First-principles data

compound & space group & case & theory & remark & incompressibility [GPa] \\
\hline
La₂MgPb & Fm3̄m, #225 & - & PBEsol & - & 48 \\
lithium metathioborate & I4̄2d, #122 & - & PBEsol & - & 73 \\
BaSrPb4 & P2/m & 1 + 1 superlattice & PBEsol & - & 34 \\
Ba2AgIrS4 & C2/m & 1 + 1 superlattice & PET-MAD-S 1.6 (machine-learned potential) & - & 45 \\
NaLiTa₂O₆ & R3, #146 & 1 + 1 superlattice & PBEsol & - & 119 \\
NbVFe & P4/mmm, #123 & 1 + 1 superlattice & LDA & - & 229 \\
TiIrRh & P2/m, #10 & 1 + 1 superlattice & MACE-MPA-0 (machine-learned potential) & - & 237 \\
Mn₃Ni & P6̄m2, #187 & - & MACE-MPA-0 (machine-learned potential) & - & 166 \\
Cr₄AlGa & P4/nmm, #129 & 2 + 2 superlattice & PET-OMat-S (machine-learned potential) & - & 103 \\
K₆OSeS & P3̄m1, #164 & 2 + 2 superlattice & MACE-MPA-0 (machine-learned potential) & - & 21 \\
HgAsP & Pbcm, #57 & 2 + 2 superlattice & PET-MAD-S 1.6 (machine-learned potential) & doubtful: it relaxed to a cell whose proportions differ from the given one's by over 8% & 23 \\
Hf₂IrPdSi₂ & Pmc2₁, #26 & 1 + 1 superlattice & PET-OMAD-S (machine-learned potential) & - & 185 \\